Simulation summary

fluorinated (-111) face of monoclinic-phase HfO$_2$ carrying 18.3 fluorine atoms per square nanometer, surface Hf atom (bonded to 4 F and 4 O; 2.2 Å below the adsorbate-free surface's top heavy atom) beside intact adsorbed BuSH, 0.76 nm⁻² coverage by PBEsol ΔSCF on r2SCAN+rVV10 geometries (remark: its lab check passed, but had no case like this; the surface is metastable, as it has a lower form; its calibration, in a metal, may not carry over; a bond of the surface opens; less sure for a transition metal in a compound) → core-level Hf 4f7/2 binding energy (from the vacuum level of the adsorbate-free surface, calibrated to one measured line) 24.20 eV